DFT results

compound & system & method & remark & result \\
\hline
interstitial H in amorphous InGaZnO4 & 168-atom sample no. 1, Fermi level at the conduction band minimum, against ½H2 & HSE06 (relaxed in HSE06) & a learned potential made the glass; not checked against measurements; includes a lasting rearrangement of the glass & defect formation energy at the lowest-energy site (q = -1, OH beside two trapped electrons) -0.16 eV \\
monoclinic gallium oxide & Mg replacing Ga, octahedral Ga site, charge -1, no free-carrier scattering, averaged over directions & r2SCAN + T-matrix and Boltzmann transport & this method missed its lab check on dopants that give free carriers; the defect's scattering is probably a little low & defect density threshold for 10% suppression of κ_ph at T = 300 K 2.6e+20 cm^-3 \\